Simulation summary

monoclinic (P21/c) Hf0.5Zr0.5O2 with Ga on 3.12% of the cation sites and F on 1.56% of the anion sites, stress-free, one quasi-random Zr16Hf15GaO63F cell by r2SCAN => mean static permittivity (at fixed strain) 18.6, lowest principal static permittivity (at fixed strain) 15.4, middle principal static permittivity (at fixed strain) 19.5, highest principal static permittivity (at fixed strain) 20.9
Mg-doped, O-deficient tetragonal Hf$_{0.75}$Zr$_{0.25}$O$_2$ (P42/nmc) with Mg on 6.25% of cation sites and compensating vacancies on 3.12% of O sites, no applied stress, one SQS realization with cell contents Hf$_{23}$Zr$_7$Mg$_2$O$_{62}$ by PBEsol (remark: the same calculation in r2SCAN+rVV10 missed its lab check; the tetragonal cell is distorted, and is tetragonal only on average) => mean static permittivity (at fixed strain) 31.3, lowest principal static permittivity (at fixed strain) 21.0, middle principal static permittivity (at fixed strain) 31.7, highest principal static permittivity (at fixed strain) 41.2
perovskite cell of 8 SrZrO$_3$ units with 2 of its zirconium atoms replaced by hafnium, single quasirandom supercell, lattice fixed at its zero-stress parameters, P21/m phase, a ≤ b ≤ c in pseudocubic notation, single-domain state at 0 K by PBEsol (remark: the same calculation in r2SCAN+rVV10 missed its lab check; its force constants are noisier than usual) => mean static permittivity 35.9, static permittivity along a 37.4, static permittivity along b 34.9, static permittivity along c 35.4
tetragonal (P42/nmc) Hf0.5Zr0.5O2 with Y on 6.25% of the cation sites and W on 3.12% of the cation sites, stress-free, one quasi-random Zr15Hf14Y2WO64 cell by LDA (remark: the same calculation in r2SCAN+rVV10 missed its lab check) => mean static permittivity (at fixed strain) 38.1, lowest principal static permittivity (at fixed strain) 25.0, middle principal static permittivity (at fixed strain) 36.7, highest principal static permittivity (at fixed strain) 52.5
Si-substituted Hf$_{0.25}$Zr$_{0.75}$O$_2$ (monoclinic, P21/c) with a Si cation fraction of 3.12%, no applied stress, one SQS realization with cell contents Zr$_{24}$Hf$_7$SiO$_{64}$ by PBEsol => mean static permittivity (at fixed strain) 19.5, lowest principal static permittivity (at fixed strain) 16.4, middle principal static permittivity (at fixed strain) 20.1, highest principal static permittivity (at fixed strain) 22.1
tetragonal (P42/nmc) Hf$_{0.5}$Zr$_{0.5}$O$_2$ co-doped with 6.25 at.% Ba and 12.5 at.% Nb (cation basis), no applied stress, one SQS realization with cell contents Hf$_{13}$Zr$_{13}$Nb$_4$Ba$_2$O$_{64}$ by r2SCAN (remark: the same calculation in r2SCAN+rVV10 missed its lab check; the tetragonal cell is distorted, and is tetragonal only on average; the cell is held, and may deform if free) => mean static permittivity (at fixed strain) 35.2, lowest principal static permittivity (at fixed strain) 18.5, middle principal static permittivity (at fixed strain) 36.1, highest principal static permittivity (at fixed strain) 51.0
perovskite-phase BaTiO$_3$ with Na occupying 1 of the Ba sites and F occupying 1 of the O sites in 8 formula units, stress-free monoclinic cell (Cm), most stable ordering examined, a ≤ b ≤ c in pseudocubic notation, constant-strain values for one domain at 0 K by LDA (remark: the same calculation in r2SCAN+rVV10 missed its lab check; functionals disagree over twofold along one direction; functionals give different space groups; the cell is polar, so this may be a frozen ferroelectric's response) => mean static permittivity 137, static permittivity along a 185, static permittivity along b 185, static permittivity along c 41.1
Pca2_1 ZrO$_2$:(Y,Gd) with 3.12% Y and 3.12% Gd on the cation sublattice and 1.56% charge-compensating V_O on the O sublattice, no applied stress, one SQS realization with cell contents Zr$_{30}$YGdO$_{63}$ by LDA => mean static permittivity (at fixed strain) 25.0, static permittivity along the long axis a (at fixed strain) 21.2, static permittivity along b (at fixed strain) 26.3, static permittivity along the polar axis c (at fixed strain) 27.7
Ba-W co-doped m-Hf$_{0.5}$Zr$_{0.5}$O$_2$ (P21/c), 6.25 cat% Ba and 6.25 cat% W, no applied stress, one SQS realization with cell contents Hf$_{14}$Zr$_{14}$Ba$_2$W$_2$O$_{64}$ by PBEsol => mean static permittivity (at fixed strain) 24.1, lowest principal static permittivity (at fixed strain) 19.8, middle principal static permittivity (at fixed strain) 25.0, highest principal static permittivity (at fixed strain) 27.5
perovskite LaLuO3, (110) film at +2% biaxial strain, space group Pnma, pseudocubic axes a ≤ b, single domain at 0 K and fixed strain by r2SCAN+rVV10 with PBEsol's Born charges and ε∞ (remark: not checked against measurements) => mean static permittivity 29.7, static permittivity normal to the film 28.9, static permittivity along a 27.4, static permittivity along b 27.4, static permittivity along c 34.4
monoclinic P21/c Hf$_{0.5}$Zr$_{0.5}$O$_2$ with 6.25% cation-site K doping and 4.69% of O sites vacant for charge compensation, no applied stress, one SQS realization with cell contents Hf$_{15}$Zr$_{15}$K$_2$O$_{61}$ by HSE06 => mean static permittivity (at fixed strain) 17.9, lowest principal static permittivity (at fixed strain) 15.6, middle principal static permittivity (at fixed strain) 18.9, highest principal static permittivity (at fixed strain) 19.1
perovskite-phase SrZrO$_3$ with 2 bismuth substituted for strontium and 1 strontium vacancy for every 8 formula units, lowest-energy config. found, stress = 0, SG Pm, pseudocubic a ≤ b ≤ c, single domain, 0 K, const. strain by PBEsol (remark: the same calculation in r2SCAN+rVV10 missed its lab check; the cell is polar, so this may be a frozen ferroelectric's response) => mean static permittivity 42.4, static permittivity along a 50.8, static permittivity along b 35.4, static permittivity along c 41.0
Al,Gd-codoped t-HfO$_2$ (P42/nmc) with 6.25% Al and 6.25% Gd on the cation sublattice and 3.12% of O sites vacant for charge compensation, no applied stress, one SQS realization with cell contents Hf$_{28}$Al$_2$Gd$_2$O$_{62}$ by LDA (remark: the same calculation in r2SCAN+rVV10 missed its lab check; the tetragonal cell is distorted, and is tetragonal only on average) => mean static permittivity (at fixed strain) 27.2, lowest principal static permittivity (at fixed strain) 23.3, middle principal static permittivity (at fixed strain) 25.0, highest principal static permittivity (at fixed strain) 33.3
perovskite cell of 8 SrZrO$_3$ units with 6 of its zirconium atoms replaced by hafnium, single quasirandom supercell, lattice fixed at its zero-stress parameters, P21/m phase, a ≤ b ≤ c in pseudocubic notation, single-domain state at 0 K by PBEsol (remark: the same calculation in r2SCAN+rVV10 missed its lab check) => mean static permittivity 31.6, static permittivity along a 33.3, static permittivity along b 30.6, static permittivity along c 30.9
perovskite-phase SrHfO$_3$ with Na occupying 1 of the Sr sites and F occupying 1 of the O sites in 8 formula units, lowest-energy config. found, stress = 0, SG Pm, pseudocubic a ≤ b ≤ c, single domain, 0 K, const. strain by PBEsol (remark: the same calculation in r2SCAN+rVV10 missed its lab check) => mean static permittivity 28.5, static permittivity along a 29.5, static permittivity along b 27.5, static permittivity along c 28.7
monoclinic (P21/c) Hf$_{0.5}$Zr$_{0.5}$O$_2$ where Gd and Ge occupy 6.25% and 3.12% of the cation sites and compensating vacancies occupy 1.56% of the O sites, no applied stress, one SQS realization with cell contents Zr$_{15}$Hf$_{14}$Gd$_2$GeO$_{63}$ by PBEsol => mean static permittivity (at fixed strain) 19.3, lowest principal static permittivity (at fixed strain) 16.2, middle principal static permittivity (at fixed strain) 20.0, highest principal static permittivity (at fixed strain) 21.7
PbTiO$_3$ perovskite, (110) film at -2% biaxial strain, space group Pm, pseudocubic axes a ≤ b, single domain at 0 K and fixed strain by r2SCAN+rVV10 with PBEsol's Born charges and ε∞ (remark: this method missed its lab check; the cell is polar, so this may be a frozen ferroelectric's response) => mean static permittivity 139, static permittivity normal to the film 64.8, static permittivity along a 147, static permittivity along b 41.6, static permittivity along c 229
Mg-Mo co-doped m-HfO$_2$ (P21/c), 6.25 cat% Mg and 6.25 cat% Mo, no applied stress, one SQS realization with cell contents Hf$_{28}$Mg$_2$Mo$_2$O$_{64}$ by LDA => mean static permittivity (at fixed strain) 19.1, lowest principal static permittivity (at fixed strain) 15.4, middle principal static permittivity (at fixed strain) 20.0, highest principal static permittivity (at fixed strain) 21.9
La-V co-doped m-ZrO$_2$ (P21/c), 3.12 cat% La and 3.12 cat% V, no applied stress, one SQS realization with cell contents Zr$_{30}$LaVO$_{64}$ by HSE06 => mean static permittivity (at fixed strain) 21.4, lowest principal static permittivity (at fixed strain) 17.1, middle principal static permittivity (at fixed strain) 21.8, highest principal static permittivity (at fixed strain) 25.2
perovskite BaZrO$_3$ with 2 substitutional Y_Zr and 1 V_O in 8 formula units, lowest-energy configuration found, zero stress, Pmm2, pseudocubic axes a ≤ b ≤ c, single domain at 0 K, clamped strain by r2SCAN+rVV10 with PBEsol's Born charges and ε∞ (remark: this method missed its lab check; the cell is polar, so this may be a frozen ferroelectric's response) => mean static permittivity 40.3, static permittivity along a 44.2, static permittivity along b 38.0, static permittivity along c 38.8
GdScO$_3$ perovskite, (111)-oriented single-domain P21/c film, misfit strain u$_m$ = -2%, pseudocubic axes ordered a ≤ b ≤ c, 0 K, fixed-strain boundary conditions by LDA (remark: not checked against measurements) => mean static permittivity 23.6, static permittivity normal to the film 23.8, static permittivity along a 24.7, static permittivity along b 23.0, static permittivity along c 23.0
tetragonal (P42/nmc) Hf$_{0.5}$Zr$_{0.5}$O$_2$ co-doped with 12.5 at.% Sc and 6.25 at.% Mo (cation basis), no applied stress, one SQS realization with cell contents Hf$_{13}$Zr$_{13}$Sc$_4$Mo$_2$O$_{64}$ by r2SCAN+rVV10 (remark: this method missed its lab check) => mean static permittivity (at fixed strain) 41.6, lowest principal static permittivity (at fixed strain) 23.1, middle principal static permittivity (at fixed strain) 43.4, highest principal static permittivity (at fixed strain) 58.2
Ge-doped polar orthorhombic Hf$_{0.75}$Zr$_{0.25}$O$_2$ (Pca2₁) with Ge on 3.12% of cation sites, no applied stress, one SQS realization with cell contents Hf$_{23}$Zr$_8$GeO$_{64}$ by r2SCAN+rVV10 => mean static permittivity (at fixed strain) 22.3, static permittivity along the long axis a (at fixed strain) 19.2, static permittivity along b (at fixed strain) 24.3, static permittivity along the polar axis c (at fixed strain) 23.3
tetragonal (P42/nmc) Hf$_{0.5}$Zr$_{0.5}$O$_2$ co-doped with 6.25 at.% Si and 6.25 at.% Ce (cation basis), no applied stress, one SQS realization with cell contents Hf$_{14}$Zr$_{14}$Si$_2$Ce$_2$O$_{64}$ by HSE06 (remark: the same calculation in r2SCAN+rVV10 missed its lab check; the tetragonal cell is distorted, and is tetragonal only on average; the cell is held, and may deform if free; linear only in small fields; functionals disagree widely) => mean static permittivity (at fixed strain) 32.7, lowest principal static permittivity (at fixed strain) 19.4, middle principal static permittivity (at fixed strain) 39.1, highest principal static permittivity (at fixed strain) 39.6
perovskite-phase CaTiO$_3$ with Bi occupying 1 of the Ca sites and Sc occupying 1 of the Ti sites in 8 formula units, single quasirandom supercell, lattice fixed at its zero-stress parameters, P1 symmetry, a ≤ b ≤ c in pseudocubic notation, single-domain state at 0 K by r2SCAN+rVV10 with PBEsol's Born charges and ε∞ (remark: this method missed its lab check; the perovskite cell's tilts and polarity may come from its cation order; functionals disagree on how polar it is; the cell is polar, so this may be a frozen ferroelectric's response; r2SCAN+rVV10 overestimates undoped CaTiO3's permittivity) => mean static permittivity 116, static permittivity along a 115, static permittivity along b 134, static permittivity along c 100
monoclinic (P21/c) Hf0.5Zr0.5O2 with Y on 6.25% of the cation sites and Cl on 3.12% of the anion sites, stress-free, one quasi-random Hf15Zr15Y2O62Cl2 cell by r2SCAN => mean static permittivity (at fixed strain) 19.3, lowest principal static permittivity (at fixed strain) 16.3, middle principal static permittivity (at fixed strain) 20.4, highest principal static permittivity (at fixed strain) 21.3
perovskite BaTiO3 with 1 Bi for Ba and 1 Sc for Ti in 8 formula units, one quasi-random cell, stress-free, space group R3m, pseudocubic axes a ≤ b ≤ c, single domain at 0 K and fixed strain by r2SCAN+rVV10 with PBEsol's Born charges and ε∞ (remark: this method missed its lab check; the cell is polar, so this may be a frozen ferroelectric's response) => mean static permittivity 42.2, static permittivity along a 42.2, static permittivity along b 42.2, static permittivity along c 42.2
polar orthorhombic (Pca21) Hf0.5Zr0.5O2 with Sc on 9.38% of the cation sites and V on 9.38% of the cation sites, stress-free, one quasi-random Hf13Zr13Sc3V3O64 cell by PBEsol => mean static permittivity (at fixed strain) 32.3, static permittivity along the long axis a (at fixed strain) 27.4, static permittivity along b (at fixed strain) 36.4, static permittivity along the polar axis c (at fixed strain) 33.0
polar orthorhombic (Pca21) HfO2 with Y on 6.25% of the cation sites and H on 3.12% of the anion sites, stress-free, one quasi-random Hf30Y2O62H2 cell by r2SCAN+rVV10 => mean static permittivity (at fixed strain) 20.8, static permittivity along the long axis a (at fixed strain) 18.4, static permittivity along b (at fixed strain) 22.0, static permittivity along the polar axis c (at fixed strain) 21.9
tetragonal (P42/nmc) HfO$_2$ co-doped with 6.25 at.% Sr and 6.25 at.% W (cation basis), no applied stress, one SQS realization with cell contents Hf$_{28}$Sr$_2$W$_2$O$_{64}$ by PBEsol (remark: the same calculation in r2SCAN+rVV10 missed its lab check; the tetragonal cell is distorted, and is tetragonal only on average) => mean static permittivity (at fixed strain) 29.4, lowest principal static permittivity (at fixed strain) 25.6, middle principal static permittivity (at fixed strain) 29.6, highest principal static permittivity (at fixed strain) 32.9
polar orthorhombic (Pca21) HfO$_2$ with Ca on 6.25% of the cation sites and W on 6.25% of the cation sites, no applied stress, one SQS realization with cell contents Hf$_{28}$Ca$_2$W$_2$O$_{64}$ by PBEsol => mean static permittivity (at fixed strain) 23.9, static permittivity along the long axis a (at fixed strain) 21.1, static permittivity along b (at fixed strain) 26.4, static permittivity along the polar axis c (at fixed strain) 24.0
Ba-doped, O-deficient tetragonal HfO$_2$ (P42/nmc) with Ba on 6.25% of cation sites and compensating vacancies on 3.12% of O sites, epitaxially strained to the (111) plane of the polar phase at +2% biaxial strain, in its own lowest-energy orientation, single Hf$_{30}$Ba$_2$O$_{62}$ SQS by LDA (remark: the same calculation in r2SCAN+rVV10 missed its lab check; the tetragonal cell is distorted, and is tetragonal only on average) => mean static permittivity (at fixed strain) 27.1, static permittivity normal to the film (at fixed strain, with its fourfold axis at about 55° to the film's normal) 23.8, lowest principal static permittivity (at fixed strain) 21.7, middle principal static permittivity (at fixed strain) 28.4, highest principal static permittivity (at fixed strain) 31.2